compound, symmetry, theory, bulk modulus B_0 [GPa]
β-FeO4S, -, r2SCAN+U, 76
HfN4TiZn2, "Pmn21, no. 31", r²SCAN, 164